Calculated properties

monoclinic NiCrO(AsO4) (C2/c, #15) by r2SCAN+U → maximum local magnetic moment 2.44 μB, net magnetization 0.13 T, energy change from FM to the most stable non-FM ordering -14.1 meV per magnetic atom
monoclinic PdTeBr (C2/m, #12) by r2SCAN+rVV10 → atomic volume 29 Å^3/atom
Ba2Cd2As3 (C2/m) by HSEsol → calculated direct gap Eg^dir 0.62 eV, theoretical density 6.13 g cm⁻³, E_compound − E_competing phases -3 meV atom⁻¹
monoclinic HBr2 (P21/c, #14) by r2SCAN+rVV10 → atomic volume 26 Å^3/atom
cubic Cr3As (Pm-3n, #223) by GGA-PBE → formation energy -0.1 eV per atom
TaCoSi (Pnma), no spin by r²SCAN → G 150 GPa, Young's modulus (Y) 377 GPa
tetragonal Ce3PaSc2 (I41/amd, #141), NM calculation by r²SCAN → G 16 GPa, Young's modulus (Y) 42 GPa
orthorhombic Ce3Si2B12 (Cmmm, #65) by r²SCAN → formation energy -0.6 eV per atom
orthorhombic Rb2NaAlP2 (Ibam, #72) by r²SCAN → formation energy -0.7 eV per atom
trigonal WTcCl6 (P-31m, #162) by r2SCAN+U+rVV10 → formation energy -1.0 eV per atom
cubic LiCa2In (Fm-3m, #225) by r2SCAN, harmonic → min ω_opt(Γ) (r2SCAN, < 0 if imaginary) 102 cm-1, r2SCAN maximum zone-center phonon frequency without the nonanalytic correction 238 cm-1, min. cell-doubling phonon freq. (r2SCAN, imaginary as negative) 49 cm-1, softest unstable phonon frequency calculated with the r2SCAN functional (negative, or 0 if there is none) 0 cm-1, highest phonon frequency calculated with r2SCAN 266 cm-1, average phonon frequency (r2SCAN) 144 cm-1
rhombohedral Mn4Co11Ge5 (R-3m, #166) by r²SCAN → atomic volume 12 Å^3/atom
tetragonal CdInAlTe4 (I-4, #82) by HSE06 → calculated Eg 2.1 eV
CaHg2CdF6 (P4/nmm) by GGA-PBEsol → net magnetization 0.0 μ_B/atom
β-diantimony tetroxide by DD-r2SCANH with spin-orbit coupling → calculated Eg 4.4 eV [measured: SbO2 (phase not stated): optical gap 2.95 eV (UV spectroscopy)]
rhombohedral rubidium lead fluoride (RbPbF3) (R3c, #161) by HSE06 → calculated Eg 5.1 eV